DFT results

## AlGaSb2 in P3m1, 3 + 3 superlattice
DFT-PBEsol results
calculated VBM–CBM gap: 0.23 eV

## GeSSe, two-dimensional crystal, parallel-stacked bilayer, Se on top of Ge
PBEsol+D3(BJ) results
calculated VBM–CBM gap: 0.00 eV